First-principles data

[PET-MAD-S 1.6 (machine-learned potential)] GaCu3La2Ge4 (P-4m2), neutral Ga on the Ge site (site 3 of 3), 30-atom cell, from the pure elements: ΔE_f = 0.07 eV
[DFT-PBEsol] Ni6In2C (P4/mmm), neutral N interstitial, 36-atom cell, from the pure elements (remark: doubtful: the cell's symmetry or starting geometry may have kept it from a lower structure): ΔE_f = 2.03 eV
[r²SCAN+rVV10] Sc4PdNi2Ag (R-3m), neutral Ni vacancy, 32-atom cell, from the pure elements: ΔE_f = 1.36 eV
[PBEsol+D3(BJ)] Mg3Rb2GeP4 (C222), neutral H at an interstitial site, 30-atom cell, from the pure elements (remark: doubtful: it includes the strain energy of another functional's geometry): ΔE_f = 0.47 eV
[DFT-PBEsol] MoTi2Ba3O9 (P-3m1), neutral Ti-site vacancy, 30-atom cell, from the pure elements: ΔE_f = 6.27 eV
[rev-vdW-DF2] AlGa3Au4Sr2 (P-4m2), neutral Ga interstitial, 30-atom cell, from the pure elements (remark: doubtful: it includes the strain energy of another functional's geometry): ΔE_f = 1.50 eV
[DFT (LDA)] Al8CoHf2 (P4/mmm), neutral Al-site vacancy (site 3 of 3), 33-atom cell, from the pure elements (remark: doubtful: it includes the strain energy of another functional's geometry): ΔE_f = 2.12 eV
[DFT (LDA)] VP2O7 (P1), neutral vanadium on the P site, 40-atom cell, from the pure elements (remark: doubtful: it includes the strain energy of another functional's geometry): ΔE_f = -0.62 eV